Simulation summary

tetragonal P2 Pa1 (001) surface (P4/nmm, #129) by r2SCAN meta-GGA => electron work function 4.72 eV
orthorhombic Er2 Rh1 Si3 (001) surface (Fmmm, #69) by r²SCAN+rVV10 => electron work function 2.52 eV
SmFe2Si2 (I4/mmm), (116) surface, no spin by r2SCAN meta-GGA => electron work function 3.93 eV
monoclinic Hf4 Mg1 N2 S4 (11$\bar{2}$) surface (P2/m, #10) by r2SCAN meta-GGA => electron work function 3.39 eV
cubic Ga1 Pd2 Ta1 (211) surface (Fm$\bar{3}$m, #225) by r2SCAN meta-GGA => electron work function 4.36 eV
monoclinic Ge6 La4 Mg7 (001) surface (C2/m, #12) by r2SCAN meta-GGA => electron work function 2.81 eV
monoclinic C9 Sc4 V6 (001) surface (C2/m, #12) by r2SCAN meta-GGA => electron work function 3.07 eV
FePt4 (I4/m), (121) surface by r2SCAN meta-GGA => electron work function 5.43 eV
orthorhombic CoTe$_{2}$ (101) surface by r2SCAN meta-GGA => electron work function 4.70 eV
monoclinic C3 Lu1 Ta2 (131) surface (C2/m, #12) by r2SCAN meta-GGA => electron work function 3.43 eV
rhombohedral Al1 O2 Pd1 (01$\bar{1}$2) surface (R$\bar{3}$m, #166) by r2SCAN meta-GGA => electron work function 4.99 eV
Li5Hf13N16 (P2/m), (001) surface by r2SCAN meta-GGA => electron work function 2.61 eV
ThFe2B2 (Fddd), (110) surface, no spin by r2SCAN meta-GGA => electron work function 4.30 eV
rhombohedral Al3 Cu3 Zn2 (10$\bar{1}$7) surface (R$\bar{3}$m, #166) by r2SCAN meta-GGA => electron work function 4.30 eV
trigonal Co2 Fe7 (12$\bar{3}$3) surface (P$\bar{3}$m1, #164) by r2SCAN meta-GGA => electron work function 4.18 eV
tetragonal N2 Sc1 Ti1 (100) surface (I4$_{1}$/amd, #141) by r2SCAN meta-GGA => electron work function 2.36 eV
TlAgO2 (R-3m), (01-12) surface by r2SCAN meta-GGA => electron work function 5.57 eV
orthorhombic Ge1 Sc3 Se2 (103) surface (Immm, #71) by r2SCAN meta-GGA => electron work function 3.39 eV
cubic Mn1 Rh1 Sc2 (310) surface (Fm$\bar{3}$m, #225) by r2SCAN meta-GGA => electron work function 3.29 eV
orthorhombic Ge5 Y2 (114) surface (Pmmn, #59) by r2SCAN meta-GGA => electron work function 3.72 eV
orthorhombic Ga2 Mg1 Rh1 (110) surface (Cmcm, #63) by r2SCAN meta-GGA => electron work function 3.91 eV
PrOs2 (Fd-3m), (111) surface by r²SCAN+rVV10 => electron work function 2.61 eV
trigonal N16 Sc7 Ta8 (0001) surface (P$\bar{3}$m1, #164) by r2SCAN meta-GGA => electron work function 2.90 eV
orthorhombic Co3 Sb1 Te2 (100) surface (Cmcm, #63) by r2SCAN meta-GGA => electron work function 4.75 eV